We ran HSE06 hybrid DFT on the La_{Hf}-Hᵢ associate in m-hafnium oxide (remark: the host may rearrange around La_Hf–H_i(+2); the host may rearrange around La_Hf(+2)) and found that its binding energy for Fermi level at the host's own trapped hole's level (positive if bound) is 0.00 eV.